DFT results

We ran DD-r2SCAN on a zirconium–nitrogen defect pair ($\mathrm{Zr_{Al}}$–$\mathrm{N_{O}}$) in alpha-Al$_2$O$_3$ (in its lowest form at each charge) (remark: its two charges lie on unlike sites or axes; not checked against measurements) and found that its (0/-1) level relative to the valence band maximum is 8.02 eV, its dε(0/-1)/dP, referenced to the VBM is 18 meV/GPa and its ∂(E$_{CBM}$ − ε(0/-1))/∂P is 32 meV/GPa.